First-principles data

DFT (r2SCAN) predicts that triclinic Fe4 Ni7 Zn1 in P-1 has a nearest neighbours (Fe–Ni) of 2.41 Å, a nearest neighbours (Ni–Ni) of 2.46 Å and a nearest neighbours (Ni–Zn) of 2.50 Å.

r2SCAN+U predicts that K3TiF6 in P-1 has a nearest neighbours (Ti–F) of 1.94 Å and a nearest neighbours (K–F) of 2.53 Å.

r2SCAN+rVV10 predicts that Cs2Cu2AuBr6 in C2/m has a nearest neighbours (Cu–Br) of 2.32 Å, a nearest neighbours (Au–Br) of 2.61 Å and a nearest neighbours (Cs–Br) of 3.60 Å.

r2SCAN+rVV10 gives C11H10ClN3O in P-1 a nearest neighbours (C–H) of 1.08 Å, a nearest neighbours (C–O) of 1.23 Å, a nearest neighbours (N–N) of 1.29 Å, a nearest neighbours (C–N) of 1.35 Å, a nearest neighbours (C–C) of 1.39 Å and a nearest neighbours (C–Cl) of 1.73 Å.